Computed values

Formula, Symmetry, Theory, Remark, Highest zone-center phonon frequency [cm-1]
HfGeSi2O8, Immm, PBEsol+U, without LO-TO splitting, 914